First-principles data

| Formula | Symmetry | Case | Method | Relative volume change [%] |
|---|---|---|---|---|
| InSc6N7 | R-3m, no. 166 | at 2 GPa | DFT (PBEsol) | -0.931 |
| CdI2-type SnSe2 | - | at 2 GPa | PBE+D3(BJ) | -5.232 |